Computed values

Q: What does r²SCAN+rVV10 give for ScInSb2Te6 (space group R3m) (on the lattice of ScBiSb2Te6) (remark: without LO-TO splitting)?
A: The top optical phonon is 229 cm⁻¹.

Q: What does rVV10 give for NiTe (space group R-3m, rhombohedral) (+1% axial strain in the [1-100] direction) (remark: without LO-TO splitting)?
A: The top optical phonon is 228 cm⁻¹.

Q: What does hybrid DFT (HSE06) give for rock salt CZr (space group Fm-3m, cubic) (ε_biax = -3% in the (110) plane) (remark: without LO-TO splitting)?
A: The top optical phonon is 508 cm⁻¹.
In experiments on unstrained CZr (Fm-3m), the zone-centre TO phonon is 13 THz (zone-centre optical mode, TO and LO not distinguished).

Task: estimate the PET-OMat-S (machine-learned potential) result for NiSrZn2 (space group R3m, rhombohedral) (remark: without LO-TO splitting).
Answer: top optical phonon 217 cm⁻¹

Task: estimate the DFT (r2SCAN) result for Mg2SSe (space group I-42d, tetragonal) (remark: without LO-TO splitting).
Answer: top optical phonon 335 cm⁻¹

Task: estimate the DFT (r2SCAN) result for Pb3Se4Sn2Te (space group R3m, rhombohedral) (+6.75% shear, axes [0001] and [1-100]) (remark: without LO-TO splitting).
Answer: top optical phonon 164 cm⁻¹

Q: What does hybrid DFT (HSE06) give for CsCoO2 (space group P4/nmm) (remark: not the ground state; doubtful: two programs disagree under PBEsol; without LO-TO splitting)?
A: The top optical phonon is 799 cm⁻¹.

Q: What does DFT-PBEsol give for LaYMn2Fe2P4 (space group C222) (remark: without LO-TO splitting)?
A: The top optical phonon is 438 cm⁻¹.